DFT results

At the RPBE//r²SCAN+rVV10 level, a full inhibitor layer of aniline (bound by aniline → C6H6N* + ½ H2) on bare W(110) surface (A = 1.48 nm², θ = 2.7 molecules nm⁻²) (remark: r2SCAN+rVV10 missed its lab check on layers' densities and losses) shows a mean ΔE_rxn per molecule of -0.50 eV.
At the HSE06-D3(BJ)//r²SCAN+rVV10 level, a full inhibitor layer of p-toluidine (bound by toluidine + OH* → C7H8N* + H2O) on amorphous HfO2 with 6.7 OH/nm² (A = 1.19 nm², θ = 4.2 molecules nm⁻²) (remark: r2SCAN+rVV10 missed its lab check on layers' densities and losses; one patch of a glass that a learned potential made; the full layer is unfavourable at 200 °C and 100 Pa) shows a mean ΔE_rxn per molecule of 0.10 eV.